Calculated properties

When W substituting for Mo (site 1 of 2) in Ta4NbMo2C7 (Cm) (1 in 6) is calculated with DFT-HSE06, the DOS within ~0.4 eV of E_F is 0.283 states/eV per atom.

When a bromine-on-boron substitution (Br_B) in hexagonal B2Ta (1 of 16 replaced) is calculated with HSEsol, the DOS within ~0.4 eV of E_F is 0.233 states/eV per atom.

When Cu substituting for Ru in CaRu2Zn2B (P4/mmm) (1 in 8) is calculated with r2SCAN+rVV10, the DOS within ~0.4 eV of E_F is 0.478 states/eV per atom.

When a lithium-on-magnesium substitution (Li_Mg) (next to 2 Ir, 5 La, 4 Mg and 1 Rh) in IrLa2Mg4Rh (Amm2) (1 of 12 replaced) is calculated with HISS, the DOS within ~0.4 eV of E_F is 0.506 states/eV per atom.

When an indium-on-chromium substitution (In_Cr) in rocksalt CrN (Fm-3m) (1 of 16 replaced) is calculated with DFT-r2SCAN (remark: not the ground state), the DOS within ~0.4 eV of E_F is 0.454 states/eV per atom, the electron spin polarization in an energy window around E_F is 70.44 % and the largest atomic spin magnetic moment is 2.774 μB.

We ran vdW-DF-C09 on a neutral W vacancy (site 2 of 2) in WIr2Rh (Amm2) (32-atom cell) and found that its DOS within ~0.4 eV of E_F is 0.617 states/eV per atom.

We ran DFT-HSE06 on Sb substituting for Al in Pt2CuAl (P4/mmm) (1 in 8) and found that its DOS within ~0.4 eV of E_F is 0.186 states/eV per atom.

When Y2Rh3Cu (R-3m) is calculated with r2SCAN+SOC, the DOS within ~0.4 eV of E_F is 0.694 states/eV per atom.

When neutral antisite germanium on the iron sublattice (Ge_Fe) (site 2 of 2) in Fe6GeMn (P-6m2) (24 atoms/cell) is calculated with DFT-PBEsol (remark: doubtful), the DOS within ~0.4 eV of E_F is 1.037 states/eV per atom, the electron spin polarization in an energy window around E_F is -13.08 %, the net μ_spin per cell is 13.93 μB and the largest atomic spin magnetic moment is 2.273 μB.

When Ca2NiRh3 (R-3m) is calculated with DFT-r2SCAN, the DOS within ~0.4 eV of E_F is 0.858 states/eV per atom.

We ran DFT-r2SCAN on a niobium-on-vanadium substitution (Nb_V) in Mg2O4V (Fd-3m) (1 of 4 replaced) and found that its DOS within ~0.4 eV of E_F is 0.203 states/eV per atom, its electron spin polarization in an energy window around E_F is 99.99 %, its net μ_spin per cell is 4 μB and its largest atomic spin magnetic moment is 1.302 μB.

When Mg2ScPd3 (P4/mmm) is calculated with DFT-PBEsol, the DOS within ~0.4 eV of E_F is 0.448 states/eV per atom.

When a copper-on-silver substitution (Cu_Ag) in AgInSe2 (R-3m) (1 of 7 replaced) is calculated with vdW-DF, the DOS within ~0.4 eV of E_F is 0.369 states/eV per atom.

We ran r2SCAN+D3(BJ)-ATM on WMo2VS8 (P3m1) and found that its DOS within ~0.4 eV of E_F is 0.103 states/eV per atom, its electron spin polarization in an energy window around E_F is -48.74 % and its largest atomic spin magnetic moment is 0.956 μB.

When Ag5AuCu2 (Pmm2) is calculated with DFT-r2SCAN, the DOS within ~0.4 eV of E_F is 0.266 states/eV per atom and the mixing energy relative to Ag5Cu3 and Ag5Au3 in the Pmm2 structure is -14.73 meV atom⁻¹.

When a neutral vacancy on the palladium sublattice (V_Pd) in Ga4Pd3Pt (R3) (32 atoms/cell) is calculated with DFT-PBEsol, the DOS within ~0.4 eV of E_F is 0.279 states/eV per atom.